First-principles data

## unpassivated, adsorbate-free p(2x2) Si(100) with asymmetric surface dimers, PCl3 adsorbed, 1.18 nm² surface unit cell
transition-state theory on rev-vdW-DF2//r²SCAN+rVV10 results
remark: this method missed its lab check on desorption
activation energy of non-dissociative desorption at 250 °C (Arrhenius): 0.81 eV
lg(k$_{des}$/s⁻¹), molecular desorption, T = 150 °C: 7.2
lg(k$_{des}$/s⁻¹), molecular desorption, T = 250 °C: 9.1
lg(k$_{des}$/s⁻¹), molecular desorption, T = 350 °C: 10.3
lg(k$_{des}$/s⁻¹), molecular desorption, T = 450 °C: 11.2